Computed values

crystal & symmetry & case & method & remark & result & measured \\
\hline
rhombohedral ordered Sc$_{0.25}$Al$_{0.75}$N & R3m, no. 160 & -2.25% isotropic strain within the (11-20) plane & DFT-PBEsol & - & energy relative to the unstrained cell 13.73 meV/atom; mean in-plane stress, positive in tension -8.433 GPa & - \\
α-CF4 & C2/c & at 6 GPa & PBEsol+D3(BJ) & - & electron effective mass 0.82 m_e & - \\
trigonal ZnO & P3m1, no. 156 & [11-20] axis strained uniaxially by +1.2% & DFT (r2SCAN) & - & lattice constant a 3.225 Å; lattice constant c 13.10 Å; density 5.674 g/cm³; mean distance to the nearest neighbour 1.977 Å; shortest distance from O to its first shell of neighbours 1.975 Å; longest distance from O to its first shell of neighbours 1.980 Å & unstrained ZnO (P63mc): density 5.66 g/cm³ (300 K) \\
Co3Cu2AgIn2 & R3m & - & PET-OMat-S (machine-learned potential) & - & elastic constant C11 196.4 GPa; elastic constant C12 101.0 GPa; elastic constant C13 80.28 GPa; elastic constant C33 205.4 GPa; elastic constant C44 23.38 GPa & - \\
tetragonal HgFeRh$_{4}$Al$_{2}$ & P4/mmm, no. 123 & - & optB88-vdW & - & density of states within about 0.2 eV of the Fermi level 0.315 states/eV per atom; spin polarisation near the Fermi level -35.95 %; largest spin moment on one atom 3.139 μB & - \\
tetragonal La$_{5}$CSe$_{4}$ & I4, no. 79 & - & SevenNet-0 (machine-learned potential) & without LO-TO splitting & highest zone-center phonon 248 cm-1 & - \\
tetragonal Zr$_{5}$Al$_{3}$ & I4/mcm, no. 140 & [001] axis strained uniaxially by -0.75% & DFT-PBEsol & - & volume 20.0 Å³/atom & - \\
hexagonal Ni$_{2}$SnSb & P-6m2, no. 187 & +1.5% isotropic strain within the (11-20) plane & LAK & - & volume 18.2 Å³/atom & - \\